DFT results

Compound; Space group; Case; Functional; Result; lab value
Sc2AlN3; P-3m1; -; DFT (PBE); "elastic modulus C33 463.5 GPa; elastic modulus C44 133.6 GPa; ν_VRH 0.222; polycrystalline P-wave velocity 9.817 km/s; transverse elastic wave velocity in the polycrystal 5.866 km/s; Debye temperature Θ_D from the average sound velocity 882.3 K"; -
Mg2 S1 Se1; #156; -; DFT-LDA; "elastic modulus C33 69.22 GPa; elastic modulus C44 15.38 GPa; ν_VRH 0.368; polycrystalline P-wave velocity 5.217 km/s; transverse elastic wave velocity in the polycrystal 2.385 km/s; Debye temperature Θ_D from the average sound velocity 277.1 K"; -
Cd1 Cl6 Ge2; #164; -; DFT-LDA; "elastic modulus C33 29.16 GPa; elastic modulus C44 8.76 GPa; ν_VRH 0.301"; -
Al1 N2 Sc1; #123; -; DFT-LDA; "elastic modulus C33 434.2 GPa; elastic modulus C44 207.3 GPa"; -
Cd2 S1 Se1; #156; lattice parameters set to Hg₂SSe values; DFT (PBE); "elastic modulus C33 73.24 GPa; elastic modulus C44 14.12 GPa; ν_VRH 0.327; polycrystalline P-wave velocity 3.631 km/s; transverse elastic wave velocity in the polycrystal 1.842 km/s; Debye temperature Θ_D from the average sound velocity 200.2 K"; -
SiGe; P3m1; -; r2SCAN meta-GGA; "elastic modulus C33 205.6 GPa; elastic modulus C44 49.72 GPa; ν_VRH 0.203; hardness (Vickers, empirical estimate) 9.499 GPa; polycrystalline P-wave velocity 6.560 km/s; transverse elastic wave velocity in the polycrystal 4.006 km/s"; -
ilmenite-type MgGeO₃; #148; -; r2SCAN+D3(BJ); "elastic modulus C33 320.1 GPa; elastic modulus C44 95.73 GPa; ν_VRH 0.259; polycrystalline P-wave velocity 8.245 km/s; transverse elastic wave velocity in the polycrystal 4.702 km/s; Debye temperature Θ_D from the average sound velocity 732.0 K"; longitudinal speed of sound 7.97 km/s (ilmenite structure, polycrystal), transverse speed of sound 4.21 km/s (ilmenite structure, polycrystal)
Bi2 O2 Te1; #139; -; DFT (PBE); "elastic modulus C33 93.35 GPa; elastic modulus C44 25.57 GPa"; -
GaYN2; P3m1; -; DFT (PBE); "elastic modulus C33 173.6 GPa; elastic modulus C44 31.20 GPa; ν_VRH 0.357; polycrystalline P-wave velocity 5.740 km/s; transverse elastic wave velocity in the polycrystal 2.709 km/s; Debye temperature Θ_D from the average sound velocity 366.9 K"; -
gamma-GaSe; R3m; -; PBE+D3(BJ); "elastic modulus C33 35.05 GPa; elastic modulus C44 10.31 GPa"; -
wurtzite AlAs; P63mc; -; PW91; "elastic modulus C33 142.7 GPa; elastic modulus C44 31.96 GPa; ν_VRH 0.259; hardness (Vickers, empirical estimate) 5.872 GPa; polycrystalline P-wave velocity 5.766 km/s; transverse elastic wave velocity in the polycrystal 3.288 km/s"; "AlAs (F-43m): Poisson's ratio 0.27, longitudinal speed of sound 5.7 km/s (approximate, derived from GaAs/AlAs superlattice line frequencies with elastic model, along growth axis, Raman folded acoustic phonons); AlAs (sphalerite, F-43m): microindentation hardness 5 GPa (50 g load)"
rhombohedral GeSe; -; -; DFT (PBEsol); "elastic modulus C33 58.87 GPa; elastic modulus C44 45.85 GPa; ν_VRH 0.210; polycrystalline P-wave velocity 4.115 km/s; transverse elastic wave velocity in the polycrystal 2.493 km/s; Debye temperature Θ_D from the average sound velocity 293.6 K"; -